compound	case	method	remark	result
amorphous gallium-zinc oxide (1:1 Ga:Zn)	metal with the most spin at an O vacancy (charge +1)	r²SCAN	not checked against measurements; a learned potential made the glass; this method's Ga and In couplings were 30 to 70% too small in two measured radicals; the isotropic part lacks core polarization; such forms are almost never the stable ones; some sites may ionize in a larger cell; some sites aren't minima in HSE06	mean isotropic ⁶⁹Ga HFC over 28 sites where that is Ga 2038 MHz; isotropic ⁶⁹Ga hyperfine coupling, lowest of 28 sites where that is Ga 804 MHz; highest ⁶⁹Ga Fermi-contact hyperfine coupling across 28 sites where that is Ga 4176 MHz; scatter (1σ) of the isotropic ⁶⁹Ga hyperfine coupling over 28 sites where that is Ga 881 MHz
amorphous InGaZnO4 generated with a cooling rate of 3 K/ps	Ga atom (neighbours O at 1.85, 1.92 and 1.94 Å; nearest metal Ga at 2.99 Å; 3.69 Å from the defect) with the most spin in its sphere at an O vacancy holding one H (charge 0; as H on metal; the missing O was bonded to 1 In and 2 Ga; nearest metals Ga at 1.8 Å, Ga at 2.2 Å, In at 2.4 Å, In at 3.2 Å and In at 3.7 Å)	LAK on r2SCAN geometries	not checked against measurements; a learned potential made the glass; it may ionize in a larger cell; the isotropic part lacks core polarization; this form is never the stable one in HSE06	⁶⁹Ga isotropic HFC constant 4175 MHz; ⁶⁹Ga principal hyperfine coupling (smallest in magnitude) 4105 MHz; intermediate-magnitude principal value of the ⁶⁹Ga hyperfine tensor 4107 MHz; ⁶⁹Ga hyperfine tensor eigenvalue of greatest magnitude 4313 MHz